Simulation summary

[r²SCAN+U] Ba3FeRuO7 in #107: maximum atomic magnetic moment μ_max = 3.83 μB, spontaneous magnetization = 0.00 T, magnitude of the spin polarisation P at the Fermi energy = 0.0 %, ferromagnetic stabilization energy relative to the lowest competing magnetic order = -35 meV per magnetic atom
[DFT (PBE)] Gd9C2O6Cl2 in #166: maximum atomic magnetic moment μ_max = 6.85 μB, spontaneous magnetization = 0.00 T, magnitude of the spin polarisation P at the Fermi energy = 0.0 %, ferromagnetic stabilization energy relative to the lowest competing magnetic order = -15 meV per magnetic atom
[r²SCAN+U] MnFe3O5 in #63: maximum atomic magnetic moment μ_max = 4.15 μB, spontaneous magnetization = 0.13 T, ferromagnetic stabilization energy relative to the lowest competing magnetic order = -111 meV per magnetic atom
[DFT (PBE)] iron trisulfide (FeS3) in #58: maximum atomic magnetic moment μ_max = 0.29 μB, spontaneous magnetization = 0.00 T, magnitude of the spin polarisation P at the Fermi energy = 0.0 %, ferromagnetic stabilization energy relative to the lowest competing magnetic order = -1 meV per magnetic atom
[r²SCAN+U] Mn2V3O8 in #148: maximum atomic magnetic moment μ_max = 3.96 μB, spontaneous magnetization = 0.00 T, ferromagnetic stabilization energy relative to the lowest competing magnetic order = -10.4 meV per magnetic atom
[r²SCAN+U] Ni7O8 in #65: maximum atomic magnetic moment μ_max = 1.65 μB, spontaneous magnetization = 0.00 T, ferromagnetic stabilization energy relative to the lowest competing magnetic order = -57 meV per magnetic atom
[r²SCAN+U] NaLiMn2O6 in #15 (remark: the magnetic order is undecided): maximum atomic magnetic moment μ_max = 1.54 μB, spontaneous magnetization = 0.39 T, ferromagnetic stabilization energy relative to the lowest competing magnetic order = 0.0 meV per magnetic atom
[r²SCAN+rVV10] Mn4PdTe4 in #121: maximum atomic magnetic moment μ_max = 4.19 μB, spontaneous magnetization = 0.00 T, ferromagnetic stabilization energy relative to the lowest competing magnetic order = -309 meV per magnetic atom
[DFT (PBE)] NiP2O6 in C2: maximum atomic magnetic moment μ_max = 1.55 μB, spontaneous magnetization = 0.00 T, ferromagnetic stabilization energy relative to the lowest competing magnetic order = -4 meV per magnetic atom
[DFT (r2SCAN)] NiCo2FeSe4 in #82: maximum atomic magnetic moment μ_max = 3.33 μB, spontaneous magnetization = 0.00 T, magnitude of the spin polarisation P at the Fermi energy = 100 %, ferromagnetic stabilization energy relative to the lowest competing magnetic order = -103 meV per magnetic atom
[DFT (PBE)] lithium iron nitride (Li3FeN2) in #72: maximum atomic magnetic moment μ_max = 2.33 μB, spontaneous magnetization = 0.00 T, ferromagnetic stabilization energy relative to the lowest competing magnetic order = -299 meV per magnetic atom
[r²SCAN+U] ferroferric oxide (Fe3O4) in #8: maximum atomic magnetic moment μ_max = 3.92 μB, spontaneous magnetization = 0.77 T, ferromagnetic stabilization energy relative to the lowest competing magnetic order = -95.5 meV per magnetic atom [experiment: Fe3O4 (Fd-3m): ordered moment 4 μB (powder, for Fe, 298 K, A (tetrahedral) site, room temperature uncertain), saturation magnetisation 0.603 T (bulk value)]